* interstitial O in non-crystalline In-Zn oxide of metal ratio In:Zn = 2:1, at a site where it rests at charge 0 as a peroxide ion, with O bonded to In at 2.07 Å, In at 2.37 Å, and O bonded to Zn at 2.02 Å, In at 2.26 Å, In at 2.28 Å, Fermi level at the conduction band minimum, against ½O2: r²SCAN (remark: a learned potential made the glass; not checked against measurements, and a related check on crystals missed; a single hole may be bound too weakly; one site in one model; includes a lasting rearrangement of the glass) energy of formation for charge state -1 0.01 eV
* CH$_{3}$CHCH* on Si-terminated C54-TiSi$_{2}$(111): RPBE//rev-vdW-DF2 (remark: the same calculation in rev-vdW-DF2 missed its lab check) formation energy relative to CH$_{4}$(g) and H$_{2}$(g) 3.38 eV
* P2 adsorbed on Si-terminated IrSi(011) (axes b < a < c): optB88-vdW//rev-vdW-DF2 (remark: the same calculation in rev-vdW-DF2 missed its lab check) formation energy relative to PH$_{3}$(g) and H$_{2}$(g) -1.98 eV
* interstitial O$_{2}$ in amorphous In-Zn-O (In:Zn = 1:5), mean over sites beside voids, Fermi level at the conduction band minimum, against O2 gas: HSE (remark: a learned potential made the glass; not checked against measurements, and a related check on crystals missed; without dispersion; the sites that gave a value needn't be typical) energy of formation for charge state 0 1.57 eV
* RhH(PF3) adsorbed on Si-terminated MnP-type RhSi(011) (axes b < a < c): RPBE//rev-vdW-DF2 (remark: the same calculation in rev-vdW-DF2 missed its lab check) formation energy referenced to solid Rh and gas-phase HF, PH$_{3}$ and H$_{2}$ -2.18 eV
* Ni(CO) adsorbed on Ni/Si-terminated NiSi(111): r2SCAN+rVV10//rev-vdW-DF2 (remark: the same calculation in rev-vdW-DF2 missed its lab check) formation energy referenced to solid Ni and gas-phase CH$_{4}$, H$_{2}$O and H$_{2}$ 0.52 eV
* CH2CH adsorbed on Rh(111) precovered with 4.0 C per nm², 1.01 nm² cell: RPBE//rev-vdW-DF2 (remark: the same calculation in rev-vdW-DF2 missed its lab check on clean surfaces) formation energy relative to CH$_{4}$(g) and H$_{2}$(g) 2.70 eV, shift in adsorption energy vs. the clean surface (positive if weaker) 0.29 eV
* CH3C(N)NH adsorbed on Al/Co-terminated CoAl(110): r2SCAN+rVV10//rev-vdW-DF2 (remark: the same calculation in rev-vdW-DF2 missed its lab check; the slab's lower magnetic state isn't used) energy of formation from CH$_{4}$(g), NH$_{3}$(g) and H$_{2}$(g) 1.45 eV
* interstitial O in amorphous In-Ga-Zn oxide (In:Ga:Zn = 1:1:4), at a site where it rests at charge 0 as a peroxide ion, with O bonded to Zn at 2.03 Å, Zn at 2.10 Å, Zn at 2.11 Å, and O bonded to Zn at 1.96 Å, In at 2.26 Å, Fermi level at the conduction band minimum, against ½O2: r²SCAN (remark: a learned potential made the glass; not checked against measurements, and a related check on crystals missed; one site in one model) energy of formation for charge state 0 0.51 eV, energy of formation for charge state -2 -0.59 eV
* SiI$_{2}$N(C(CH$_{3}$)(NCH(CH$_{3}$)$_{2}$))(CH(CH$_{3}$)$_{2}$) on Si-terminated CoSi$_{2}$(111): r2SCAN+rVV10//rev-vdW-DF2 (remark: the same calculation in rev-vdW-DF2 missed its lab check) formation energy with respect to gaseous CH$_{4}$, NH$_{3}$, SiH$_{4}$, HI and H$_{2}$ 3.51 eV
* H interstitial near the Si$_{3}$N$_{4}$–Si(001) interface, 1.3 Å into the amorphous Si3N4 from interface 2, bonded to 1 N at charge +1, bonded to 1 Si at charge -1, Fermi level at the VBM of Si, against H2 molecules: HISS (remark: one site in one model; not checked against measurements) formation energy for a defect charge of +1 -1.39 eV
* O$_{2}$ molecule at an interstitial site in amorphous InGaZnO with an In:Ga:Zn ratio of 2:1:3, at a site beside a void where it rests at charge 0 as a triplet O2 molecule, with O bonded to Zn at 2.39 Å, and O bonded to Zn at 2.20 Å, Zn at 2.35 Å, Fermi level at the conduction band minimum, against O2 gas: HSE (remark: a learned potential made the glass; not checked against measurements, and a related check on crystals missed; without dispersion; one site in one model) energy of formation for charge state 0 1.57 eV, energy of formation for charge state -1 0.90 eV, energy of formation for charge state -2 0.18 eV